formula & space group & system & functional & remark & result & measured \\
\hline
BaHgO$_2$ & P6$_3$22, No. 182 & - & r2SCAN+rVV10 & - & D$_{calc}$ 7.40 g/cc; ΔE vs. competing phases 28 meV/atom; atomization energy per atom 3.93 eV atom⁻¹ & - \\
Cu2HgO4 & I41/a & - & r2SCAN & - & bulk modulus K 142 GPa & - \\
Hf$_3$Si$_3$Ta$_2$ & P6$_3$/mcm, No. 193 & - & r2SCAN & - & mean E$_{vac}$ for a set of vacancies 2.57 eV & - \\
In$_2$Se$_2$Te & R3m, No. 160 & - & the study of doping limits (r2SCAN+rVV10, against HSE06's band edges) & - & n-type Fermi-level limit below E$_C$ -0.62 eV & - \\
LiMg$_2$Ni & Fm$\bar{3}$m, No. 225 & (111) surface, no spin & r2SCAN & - & work function 3.1 eV & - \\
Mn2RuCu & P4/mmm & - & r2SCAN & - & magnetic moment per atom 0.0 Bohr magnetons per atom & - \\
CrRu$_6$TeV$_4$ & I4/mmm, No. 139 & - & r2SCAN & the magnetic order is undecided & maximum on-site magnetic moment 2.27 μ_B; saturation magnetic polarisation J$_s$ 0.00 T; abs((N_↑ − N_↓)/(N_↑ + N_↓)) at E$_F$ 0.00 %; lowest energy among non-FM spin configurations, referenced to FM -1 meV per magnetic atom & - \\
InLi$_3$N$_2$ & Ia$\bar{3}$, No. 206 & V$_{\mathrm{In}}^{0}$ center & r2SCAN & - & M$_{tot}$(with vacancy) − M$_{tot}$(pristine) 1 μ_B & - \\
Zr4Mn3Fe2Ni2Ru & Amm2 & - & r2SCAN & - & mean E$_{vac}$ for a set of vacancies 2.24 eV & - \\
Bi2Ti5Sn17O48 & C2/m & - & r2SCANh & - & calculated band gap including spin-orbit coupling 1.69 eV; D$_{calc}$ 6.70 g/cc; ΔE vs. competing phases 46 meV/atom & - \\
AgGd$_2$Rh & P4/mmm, No. 123 & - & r2SCAN & - & formation energy per atom -0.5 eV atom⁻¹ & - \\
calcium metagermanate perovskite & Pnma, No. 62 & - & r2SCAN & - & D$_{calc}$ 5.15 g/cc; ΔE vs. competing phases 65 meV/atom; atomization energy per atom 5.37 eV atom⁻¹ & density 5.17 g/cm³ (perovskite) \\
GaVO4 & C2/m & - & r2SCAN & - & bulk modulus K 158 GPa & - \\
Bi$_2$F$_{24}$O$_8$SnZn$_{13}$ & P2/m, No. 10 & - & r2SCAN+rVV10 & - & calculated direct band gap 0.19 eV & - \\
SiC (carborundum) & I4cm, No. 108 & (100) surface, slab: large & the study of adsorption in HSE06 (starting from r2SCAN's structures) & - & DFT-HSE06 adsorption energy of atomic hydrogen 0.08 eV & - \\
Au$_6$Ge$_6$KSc$_4$Sr & P3, No. 143 & - & r2SCAN & - & D$_{calc}$ 8.63 g/cc; atomization energy per atom 4.10 eV atom⁻¹; N(E$_F$) 0.376 per eV per atom & - \\